DFT results

compound & system & functional & remark & result \\
\hline
a-SiO$_2$ with 4.1 F/nm² & reaction BuSH → SBu* + H* (by S-H scission, opening one of the surface's Si-O bonds; BuSH = butanethiol), cell footprint 1.45 nm², gas pressure set to 10 Pa & transition-state theory on optB88-vdW//r²SCAN+rVV10 & r2SCAN+rVV10 missed its lab check on sticking probabilities; an unconfirmed saddle; one patch of a glass that a learned potential made; the slab has a lower form; with estimated vibrations & Arrhenius activation energy at 250 °C, relative to the adsorbed state 1.72 eV; common logarithm of the forward reaction rate coefficient (per second, from the adsorbed state) at 250 °C -4.1; decadic logarithm of the reverse reaction rate constant, k in s⁻¹, at 250 °C 1.5; log10 of the forward turnover frequency in s⁻¹ at 250 °C, neglecting the reverse reaction -9.6 \\
an isolated pair of neutral W and Hg atoms & lowest electronic state found, relative to the separate atoms & scalar-relativistic PBE0 & not checked against measurements & interaction potential at an internuclear distance of 0.45 Å 7783.8 eV; interaction potential at an internuclear distance of 0.5 Å 5441.5 eV; interaction potential at an internuclear distance of 0.6 Å 2782.2 eV; interaction potential at an internuclear distance of 0.7 Å 1539.6 eV; interaction potential at an internuclear distance of 0.8 Å 890.5 eV; interaction potential at an internuclear distance of 0.9 Å 532.5 eV \\